First-principles data

Cu1 Sc1 Se3 Zn1 (space group Cm, No. 8) by DFT-PBEsol (remark: doubtful) -> effective mass of electrons 1.74 m0